When atomic O adsorbed on TiN(111), with a full layer of O in the places of the next N, and H on one O in three (1.08/nm² coverage) is calculated with vdW-DF2 (remark: an idealized termination; a bond of the surface opens), the shortest adsorbate–surface O–Ti distance is 1.85 Å.
We ran CCSD(T)//ωB97X-D3(BJ) on dissociative electron attachment to gas-phase MoF5 yielding MoF4⁻ + F (remark: not checked against measurements; some of this molecule's thresholds have a large triples correction) and found that its 0 K thermochemical limit for the reaction is 1.47 eV.
We ran HSE06 on r²SCAN geometries on a Zn atom (bonded to 5 O; 3.66 Å from the defect) at interstitial H (charge -1; as H on metal; nearest metals Zn at 1.6 Å, Zn at 1.7 Å, Zn at 2.2 Å, Zn at 2.8 Å and Zn at 3.2 Å) in amorphous Ga-Zn oxide (Ga:Zn = 1:5) (remark: such values missed their lab check; a learned potential made the glass; usually not the lowest form at this charge; includes a lasting rearrangement of the glass) and found that its ⁶⁷Zn NMR quadrupolar coupling parameter C_Q is -19.4 MHz.
When an O atom (bonded to 3 In and 1 Zn; 3.08 Å from the defect) at interstitial H (charge +1; as a hydroxyl; nearest metals In at 2.6 Å, Zn at 2.6 Å, In at 2.7 Å, In at 2.9 Å and In at 3.0 Å) in a-InZnO (In:Zn = 1:1) is calculated with r2SCAN (remark: such values missed their lab check; a learned potential made the glass; includes a lasting rearrangement of the glass), the ¹⁷O quadrupole coupling constant (C_Q) is 2.95 MHz and the electric-field-gradient (EFG) asymmetry η is 0.39.
When Al(OH)2(H2O)–NHAl(OH)2(H2O) + H3O⁺(aq) (Al–N acid hydrolysis, AlN cluster model) (3 more waters included explicitly, 1 mol dm⁻³ etchant, proceeds by hydrolysis) is calculated with DLPNO-CCSD(T)/CBS//B3LYP-D4 plus ωB97M-V/SMD solvation (remark: this method missed its lab check; the change with temperature is unreliable; the metal has fewer neighbors than in many solids, so may react far more easily than its film; the metal may hold too few waters; ωB97M-V's barriers on metals are below measured ones; forms with a further bridge, which can be much lower, were left out), the log10 k (Eyring, per bond, k in s⁻¹, 80 °C, 1 M etchant) is 3.4 and the log10 k (Eyring, per bond, k in s⁻¹, 160 °C, 1 M etchant) is 4.7.
When a short-circuited metal-ferroelectric-metal capacitor with (001)-oriented Pca21 Hf0.5Zr0.5O2 and IrAl(110) electrodes (8 cation planes thick, ordered alloy, CsCl-type IrAl strained to fit the film, abrupt single-domain model, polarization counted from cubic fluorite, polarized from bottom to top, with one O vacancy in the outermost layer at the top interface, one per 79 Å², neutral cell, planes counted from the interface that the polarization points away from) is calculated with r²SCAN+rVV10 (remark: not checked against measurements), the Fermi-level density of states of cation layer 1 is 0.053 per eV per cation, the Fermi-level density of states of cation layer 2 is 0.0019 per eV per cation, the Fermi-level density of states of cation layer 3 is 0.00015 per eV per cation, the Fermi-level density of states of cation layer 4 is 9.2e-06 per eV per cation, the Fermi-level density of states of cation layer 5 is 2.2e-05 per eV per cation and the Fermi-level density of states of cation layer 6 is 0.00030 per eV per cation.
When F_i in monoclinic hafnium(IV) oxide (space group P2_1/c, #14) (M_tot = 2 μ_B at q = +1, M_tot = 1 μ_B at q = 0, metastable state at q = 0) is calculated with HSE06 (remark: the same atoms are lower as another defect; such energies were too low in their lab check), the vertical photoluminescence energy for electron capture at charge +1 is 3.58 eV.
When the etch step (*N)2(*NH)Si(CF3) + HF(g) → (*N)2SiF(CF3) + *NH2 (HF breaking the Si-N back bond (to *NH)) on (0001)-oriented β-Si3N4 covered by NH2 and NH species at respective areal densities of 6.0 and 6.0 per nm² (simulation cell of 1.50 nm²) is calculated with r²SCAN+rVV10 (remark: not checked against measurements), the energy change on adsorption of the intact reactant (negative if bound) is -0.74 eV and the energy change on forming the product from the separated reactants is 1.20 eV.